According to r²SCAN on HSE06 geometries, interstitial H complexed with an Al vacancy (H_i–V_Al) in wurtzite AlN (charge 0, spin 1, about Cs symmetry, nucleus: N with 3 Al at 1.87 to 1.89 Å, with the most spin, mean of 2 alike) has an e²Qq/h (¹⁴N) of 4.84 MHz and an integrated spin magnetization in the atom's Voronoi volume of 0.716 electrons. At the r²SCAN on HSE06 geometries level, interstitial O complexed with a Si vacancy (O_i–V_Si) in β-Si3N4 in P63/m (charge -3, spin 1/2, about Cs symmetry, nucleus: N with 2 Si at 1.61 to 1.62 Å, 2.71 Å from the atom with the most spin, mean of 2 alike) shows an e²Qq/h (¹⁴N) of 0.97 MHz and an integrated spin magnetization in the atom's Voronoi volume of 0.023 electrons.